DFT results

We ran DFT (LDA) on the (11-20) InAlS3 surface (space group R3c, No. 161) (6.4 Å film) (remark: doubtful: it includes the strain energy of another functional's geometry) and found that its surface energy per unit area is 0.71 J/m^2.
We ran DFT-PBE on Ti4NbN5 (space group C2/m, No. 12) and found that its average DOS within approximately ±0.4 eV of the Fermi level is 0.445 states/eV per atom.
We ran DFT-PBEsol on LaGdY10 (space group Cm) and found that its cell volume per atom is 31.5 A^3/atom.
When the (010) surface of FeB-type LaSi (space group Pnma) (5.9 Å film) is calculated with DFT-PBEsol, the work function φ is 3.07 eV.
When the (100) surface of CoCu (space group C2/m) (10.1 Å film) is calculated with MEAM (force field), the surface energy per unit area is 1.38 J/m^2.
In the lab, GaSb (F-43m) shows a band gap of 0.68 eV (sphalerite, 298 K). We ran PBE+D3 on GaSb (gallium antimonide) and found that its calculated energy band gap is 0.00 eV.
When the (101) surface of AgAu (space group P4/mmm) (9.4 Å film) is calculated with DFT-PBEsol (remark: doubtful: the k-mesh, or the interpolation on it, may be too coarse), the work function φ is 5.01 eV.
We ran HSE06@PBE on the (001) surface of BiPO4 (bismuth phosphate) (space group Cmcm, No. 63) (14.4 Å film) and found that its ionization energy is 8.25 eV.
When ordered Mg0.75Zn0.25Se (space group Pm-3m, No. 221) is calculated with DFT-PBEsol, the volumetric mass density is 4.771 g/cm^3, the average nearest-neighbor distance ⟨d_NN⟩ is 2.704 Å, the length of lattice vector a is 5.407 Å and the average nearest-neighbor distance around Se (CN = 6) is 2.704 Å.
In the lab, NaTaO3 (P4/mbm) shows a = 5.508, c = 3.882 Å (tetragonal perovskite, powder, sol-gel, 50 nm crystallites, X-ray diffraction). In the lab, NaTaO3 (Pnma) shows a density of 7.127 g/cm³ (single crystal). We ran DFT (LDA) on tetragonal sodium tantalate and found that its length of lattice vector a is 5.427 Å, its c-axis lattice parameter is 3.936 Å, its volumetric mass density is 7.219 g/cm^3, its average nearest-neighbor distance ⟨d_NN⟩ is 2.067 Å and its average nearest-neighbor distance around Na (CN = 8) is 2.586 Å.
We ran SCAN on ScGaF6 (space group R-3) (remark: doubtful: it includes the strain energy of another functional's geometry) and found that its heat of formation is -3.56 eV/atom.
When a Cu-on-Zn substitution (site 1 of 5) in CdZn5O6 (space group P3m1, No. 156) (1 in 15) is calculated with DFT-PBE (remark: doubtful: the moment doesn't fit the electron count, so bands are partly filled on this k-mesh), the calculated E_LUMO − E_HOMO is 0.000 eV.
When a neutral O-site vacancy (5-fold site) in SrTiO3 (strontium titanate) (space group Amm2, No. 38) (30-atom cell, from the pure elements) is calculated with MACE-MPA-0+D3(BJ) (machine-learned potential), the defect formation energy is 5.26 eV.
We ran DFT-PBE on the (11-20) TiSi3C4 surface (space group P3m1, No. 156) (7.8 Å film) and found that its CBM depth below vacuum is 3.88 eV.
When ZrPtSi2 (space group Pmn2_1, No. 31) is calculated with DFT-PBEsol, the cell volume per atom is 15.4 A^3/atom.
We ran DFT-PBE on the (110) NiCuAl2 surface (space group P4/mmm, No. 123) (4.1 Å film) and found that its average DOS within approximately ±0.2 eV of the Fermi level is 0.376 states/eV per atom.
When a sheet of BiSbBr6 (space group R3, No. 146) (1 layer) is calculated with PET-OMAD-S+D3(BJ) (machine-learned potential), the cleavage energy E_cl is 0.28 J/m^2.
Experiment gives In (tetragonal, I4/mmm) a work function of 4.12 eV. When the (001) surface of In (indium) (space group I4/mmm, No. 139) (14.0 Å film) is calculated with DFT-PBEsol, the work function φ is 4.02 eV.
In the lab, ZrN (Fm-3m) shows a formation enthalpy of -87 kcal/mol (298 K). When ZrN (zirconium nitride) (space group P6_3/mmc, No. 194) is calculated with DFT-PBE (remark: doubtful: it includes the strain energy of another functional's geometry), the heat of formation is -1.71 eV/atom.
In the lab, bulk HfSiO4 (amorphous) shows a band gap of 6.0 eV. When the (110) surface of HfSiO4 (hafnium silicate) (space group F-43m, No. 216) (8.7 Å film) is calculated with DFT-PBE, the calculated energy band gap is 0.71 eV.
We ran HSE06@PBE on the (100) MgTaNbO6 surface (space group P-42_1m, No. 113) (9.5 Å film) and found that its calculated minimum direct energy gap is 4.870 eV.
When a sheet of BiIr2NbS8 (space group Pmn21) (1 layer) is calculated with DFT-HSE06, the calculated minimum direct energy gap is 0.942 eV.
When a neutral Si-site vacancy (site 3 of 7) in ordered Ge0.125Si0.875 (space group Pm, No. 6) (32-atom cell) is calculated with DFT (LDA) (remark: doubtful: the moment doesn't fit the electron count, so bands are partly filled on this k-mesh), the net spin magnetisation per cell is 0.519 μ_B and the largest on-site spin moment is 0.344 μ_B.
We ran DFT-PBE on the (100) YInN2 surface (space group P4/nmm, No. 129) (5.2 Å film) and found that its average nearest-neighbor distance ⟨d_NN⟩ is 2.273 Å, its slab thickness between the outermost nuclei is 3.281 Å and its shortest interatomic contact is 2.238 Å.